Crystal	Space group	Theory	Calculated HOMO-LUMO gap [eV]
TiSn2S4Se2	P3m1	rev-vdW-DF2	0.133